C54-TiSi2, rhodium on the titanium site (Rh_Ti), 12.5% Rh by HSE06 → average DOS within approximately ±0.4 eV of the Fermi level 0.304 states/eV per atom
SnCuBaSb (space group P21/m) by PBEsol → average DOS within approximately ±0.4 eV of the Fermi level 0.402 states/eV per atom
Ga3Zn4CuLa2 (space group C222), lithium on the zinc site (Li_Zn) (site 3 of 3), 1 in 12 by HSE06 → average DOS within approximately ±0.4 eV of the Fermi level 0.364 states/eV per atom
rock-salt TaC (space group Fm-3m), aluminum on the tantalum site (Al_Ta), 12.5% Al by r2SCAN → average DOS within approximately ±0.4 eV of the Fermi level 0.289 states/eV per atom
La2Mg (space group I4/mmm), strontium on the lanthanum site (Sr_La), 1 in 18 by PBEsol → average DOS within approximately ±0.4 eV of the Fermi level 1.207 states/eV per atom
Hf2WGa3 (space group R-3m) by PBEsol → average DOS within approximately ±0.4 eV of the Fermi level 0.527 states/eV per atom, G_H 90.59 GPa, Hill-averaged Young's modulus 228.4 GPa, elastic constant C11 258.5 GPa, elastic constant C12 95.95 GPa, elastic constant C13 108.5 GPa
SnZnRhRu (space group F-43m), aluminum on the zinc site (Al_Zn), 1 in 8 by HSE06 → average DOS within approximately ±0.4 eV of the Fermi level 0.217 states/eV per atom
Co2LiO4 (space group Fd-3m), neutral vacant oxygen site (Va_O), 28-atom cell by vdW-DF-cx → average DOS within approximately ±0.4 eV of the Fermi level 0.915 states/eV per atom, spin polarisation in the vicinity of the Fermi level -30.64 %, total spin magnetic moment of the cell 2.65 μ_B, maximum site-projected spin moment 0.482 μ_B
Ag2PdY3 (space group P-3m1), cadmium on the palladium site (Cd_Pd), 1 in 6 by optPBE-vdW → average DOS within approximately ±0.4 eV of the Fermi level 0.738 states/eV per atom
AlY2CaO (space group P4/mmm), neutral vacant calcium site (Va_Ca), 30-atom cell by LDA → average DOS within approximately ±0.4 eV of the Fermi level 0.416 states/eV per atom
Cr5BSi3 (space group P63/mcm), niobium on the chromium site (Nb_Cr) (8-fold site), 1 in 20 by HSE12 → average DOS within approximately ±0.4 eV of the Fermi level 0.180 states/eV per atom, spin polarisation in the vicinity of the Fermi level -15.58 %, maximum site-projected spin moment 2.251 μ_B
Ni7Si (space group Fm-3m), neutral interstitial carbon atom (C_i), 32-atom cell by PBEsol → average DOS within approximately ±0.4 eV of the Fermi level 1.235 states/eV per atom, spin polarisation in the vicinity of the Fermi level -23.21 %, maximum site-projected spin moment 0.446 μ_B